Calculated properties

TiW2Mn (P4/nmm, #129); PBEsol (remark: doubtful: two programs disagree under PBEsol); extinction coefficient k at 589 nm 3.785; extinction coefficient k at 193 nm 3.100
Cs3CuGe4 (Pmmn); MACE-MPA-0 (machine-learned potential); ΔH_f -0.2 eV per atom
Ne (Im-3m), +2% biaxial strain in the (001) plane; rVV10; strain energy E_s -0.070 meV/atom; ⟨σ_∥⟩ (tension positive) 0.003 GPa
KNaSrCaI6 (R3, #146); MACE-MPA-0 (machine-learned potential) (remark: without LO-TO splitting); highest optical phonon frequency at Γ 148 1/cm
Rb2MgCdF6 (Fm-3m), -1% biaxial strain in the (001) plane; HSE06; calculated E_g (direct) 7.300 eV; strain energy E_s 1.590 meV/atom; ⟨σ_∥⟩ (tension positive) -1.398 GPa
VB3 (R-3m, #166), -0.8% uniaxial strain along [1-100]; PET-MAD-S 1.6 (machine-learned potential); strain energy E_s 0.799 meV/atom; uniaxial stress (+ tensile, − compressive) -4.117 GPa
SrPbBi4O8 (Cm, #8); MACE-MPA-0+D3(BJ) (machine-learned potential); ΔH_f -1.6 eV per atom
Mg6GeO8 (Fm-3m), -0.8% biaxial strain in the (001) plane; HSE06; effective mass of electrons 0.37 m_0
ZrNiAs (Cmcm, #63), +0.8% biaxial strain in the (001) plane; LDA; mean density of states in a window of roughly ±0.2 eV centred on E_F 0.830 states/eV per atom
TiMn4Al (F-43m, #216), -4.5% biaxial strain in the (111) plane; CHGNet 0.3.0 (machine-learned potential); strain energy E_s 43.33 meV/atom; ⟨σ_∥⟩ (tension positive) -12.53 GPa
CuAl3P2Se2 (P-4m2, #115); r²SCAN; effective mass of electrons 0.41 m_0
ilmenite-type calcium metastannate, -3% biaxial strain in the (0001) plane; TPSSh; calculated E_g (direct) 4.865 eV